According to r2SCAN+D3(BJ), ordered In0.25Sc0.75N (P-6m2) (shear strain of +1.5% between the [11-20] and [0001] directions) has a calculated E_gap of 1.7 eV. At the r²SCAN level, ZnMg2O3 (C2/m) shows a calculated E_gap of 3.6 eV.